Calculations on IrV2O6 (P42/mnm) (wavelength: 633, thickness: 10) with r²SCAN (remark: only rough, in a semimetal) yield a ratio of the two largest principal plasma energies (smaller/larger) of 1.